Np2Rh2Zn (P4/mbm) | PET-OMat-S (machine-learned potential) | minimum optical phonon frequency ω_min at the Γ point (imaginary modes negative): 50.90 cm⁻¹
UFe3B2 (P6/mmm), +4.5% biaxial strain in the (0001) plane | r²SCAN | minimum optical phonon frequency ω_min at the Γ point (imaginary modes negative): 50.78 cm⁻¹
CaIrGaSn (Cmc2_1) | SevenNet-0 (machine-learned potential) | minimum optical phonon frequency ω_min at the Γ point (imaginary modes negative): 60.08 cm⁻¹
Gd2NiAl4Si2 (I4/mmm) | MACE-MPA-0 (machine-learned potential) | minimum optical phonon frequency ω_min at the Γ point (imaginary modes negative): 79.12 cm⁻¹